Q: What does r2SCAN+rVV10 with HSE06 band edges give for P63/mmc MoTe2(0001) on F-43m SiC(111)B?
A: The valence band offset ΔE_v (positive if lower in SiC) is 0.0723 eV and the conduction band offset ΔE_c (positive if lower in SiC) is -0.943 eV.

Q: What does r2SCAN+rVV10 with HSE06 band edges give for the InGaSb2 (112) (P-4m2) [zincblende (110)]/ZrO2 (110) (Fm-3m) interface?
A: The valence band offset ΔE_v (positive if lower in ZrO2) is 3.44 eV and the conduction band offset ΔE_c (positive if lower in ZrO2) is -1.44 eV.

Q: What does r2SCAN+rVV10 with HSE06 band edges give for Im-3 CoSb3(110) on P-4m2 InGaSb2(100) [zincblende (110)]?
A: The valence band offset ΔE_v (positive if lower in InGaSb2) is 0.00732 eV and the conduction band offset ΔE_c (positive if lower in InGaSb2) is 0.689 eV.

Task: estimate the r2SCAN+rVV10 with HSE06 band edges result for the RbCaF3 (110) (Pm-3m)/YScO3 (100) (Pnma) interface.
Answer: valence band offset ΔE_v (positive if lower in YScO3) -3.31 eV and conduction band offset ΔE_c (positive if lower in YScO3) -0.898 eV

Task: estimate the r2SCAN+rVV10 with HSE06 band edges result for the Te (10-10) (P3121)/Ar (100) (Fm-3m) interface.
Answer: valence band offset ΔE_v (positive if lower in Ar) 6.25 eV and conduction band offset ΔE_c (positive if lower in Ar) -3.75 eV

Q: What does r2SCAN+rVV10 with HSE06 band edges give for Pmn21 Ag3PS4(010) on Fm-3m GeTe(111)?
A: The valence band offset ΔE_v (positive if lower in GeTe) is -1.20 eV and the conduction band offset ΔE_c (positive if lower in GeTe) is 0.817 eV.

Q: What does r2SCAN+rVV10 with HSE06 band edges give for the ZnIn2Se4 (100) (I-4)/SrZrO3 (010) (Pnma) interface, coincidence cell 2?
A: The valence band offset ΔE_v (positive if lower in SrZrO3) is 0.134 eV and the conduction band offset ΔE_c (positive if lower in SrZrO3) is -3.35 eV.

Task: estimate the r2SCAN+rVV10 with HSE06 band edges result for the Bi2MoO6 (100) (Pca21)/MoSe2 (0001) (P63/mmc) interface.
Answer: valence band offset ΔE_v (positive if lower in MoSe2) -1.65 eV and conduction band offset ΔE_c (positive if lower in MoSe2) -0.00981 eV

Task: estimate the r2SCAN+rVV10 with HSE06 band edges result for P2/c ScNbO4(110) on Pna21 MgSiN2(010), fit 2.
Answer: valence band offset ΔE_v (positive if lower in MgSiN2) -2.17 eV and conduction band offset ΔE_c (positive if lower in MgSiN2) -2.62 eV

Task: estimate the r2SCAN+rVV10 with HSE06 band edges result for the BaZrO3 (110) (Pm-3m)/Cu3TaTe4 (110) (P-43m) interface, coincidence cell 2.
Answer: valence band offset ΔE_v (positive if lower in Cu3TaTe4) -2.54 eV and conduction band offset ΔE_c (positive if lower in Cu3TaTe4) 0.503 eV

Q: What does r2SCAN+rVV10 with HSE06 band edges give for the SiO2 (10-10) (P3221)/Cr2O3 (01-12) (R-3c) interface?
A: The valence band offset ΔE_v (positive if lower in Cr2O3) is -1.62 eV and the conduction band offset ΔE_c (positive if lower in Cr2O3) is 1.70 eV.

Q: What does r2SCAN+rVV10 with HSE06 band edges give for the PbS (100) (Fm-3m)/Sr2Si (001) (Pnma) interface?
A: The valence band offset ΔE_v (positive if lower in Sr2Si) is -0.626 eV and the conduction band offset ΔE_c (positive if lower in Sr2Si) is -0.974 eV.

Q: What does r2SCAN+rVV10 with HSE06 band edges give for the Si3N4 (10-10) (P63/m)/Ba2SnO4 (001) (I4/mmm) interface?
A: The valence band offset ΔE_v (positive if lower in Ba2SnO4) is 0.633 eV and the conduction band offset ΔE_c (positive if lower in Ba2SnO4) is 2.00 eV.

Task: estimate the r2SCAN+rVV10 with HSE06 band edges result for the CdSnP2 (110) (I-42d)/InSb (110) (F-43m) interface.
Answer: valence band offset ΔE_v (positive if lower in InSb) -0.349 eV and conduction band offset ΔE_c (positive if lower in InSb) 0.761 eV

Q: What does r2SCAN+rVV10 with HSE06 band edges give for the BN (110) (F-43m)/InSbS3 (001) (Pnma) interface?
A: The valence band offset ΔE_v (positive if lower in InSbS3) is -0.664 eV and the conduction band offset ΔE_c (positive if lower in InSbS3) is 2.98 eV.

Q: What does r2SCAN+rVV10 with HSE06 band edges give for the YF3 (101) (Pnma)/Ge (111) (Fd-3m) interface?
A: The valence band offset ΔE_v (positive if lower in Ge) is -6.66 eV and the conduction band offset ΔE_c (positive if lower in Ge) is 2.98 eV.

Task: estimate the r2SCAN+rVV10 with HSE06 band edges result for the PdF4 (010) (Fdd2)/Si (100) (Fd-3m) interface, coincidence cell 2.
Answer: valence band offset ΔE_v (positive if lower in Si) -1.89 eV and conduction band offset ΔE_c (positive if lower in Si) -0.0475 eV

Q: What does r2SCAN+rVV10 with HSE06 band edges give for the Ba2ZnN2 (110) (I4/mmm)/CuInSe2 (101) (I-42d) interface?
A: The valence band offset ΔE_v (positive if lower in CuInSe2) is -0.165 eV and the conduction band offset ΔE_c (positive if lower in CuInSe2) is 0.277 eV.

Q: What does r2SCAN+rVV10 with HSE06 band edges give for the PrScO3 (100) (Pnma)/BaTiO3 (110) (P4mm) interface (remark: 4f levels left out)?
A: The valence band offset ΔE_v (positive if lower in BaTiO3) is -0.189 eV and the conduction band offset ΔE_c (positive if lower in BaTiO3) is 2.59 eV.

Task: estimate the r2SCAN+rVV10 with HSE06 band edges result for the CaO (100) (Fm-3m)/InN (10-10) (P63mc) interface.
Answer: valence band offset ΔE_v (positive if lower in InN) -1.62 eV and conduction band offset ΔE_c (positive if lower in InN) 3.01 eV

Task: estimate the r2SCAN+rVV10 with HSE06 band edges result for R-3m CdCN2(11-20) on Pmn21 Ag3PS4(100).
Answer: valence band offset ΔE_v (positive if lower in Ag3PS4) 0.421 eV and conduction band offset ΔE_c (positive if lower in Ag3PS4) 1.72 eV

Q: What does r2SCAN+rVV10 with HSE06 band edges give for the Th3Sb4 (110) (I-43d)/BP (110) (F-43m) interface?
A: The valence band offset ΔE_v (positive if lower in BP) is 0.351 eV and the conduction band offset ΔE_c (positive if lower in BP) is -1.46 eV.

Task: estimate the r2SCAN+rVV10 with HSE06 band edges result for Fd-3m ZnGa2O4(111) on P63/mmc K3Sb(10-10), fit 2.
Answer: valence band offset ΔE_v (positive if lower in K3Sb) -3.49 eV and conduction band offset ΔE_c (positive if lower in K3Sb) 0.0649 eV

Task: estimate the r2SCAN+rVV10 with HSE06 band edges result for the MgCN2 (01-12) (R-3m)/AgLaOS (001) (P4/nmm) interface, coincidence cell 2.
Answer: valence band offset ΔE_v (positive if lower in AgLaOS) -1.37 eV and conduction band offset ΔE_c (positive if lower in AgLaOS) 1.26 eV